Computed values

compound  case  theory  mean H–C distance over 2 neighbors of the defect H atom in a 96-site cell with one k-point [angstrom]  total spin magnetic moment [μB]
diamond (carbon)  complex of substitutional Si and an interstitial H atom, defect charge +1, C1 point symmetry  r²SCAN  1.135  0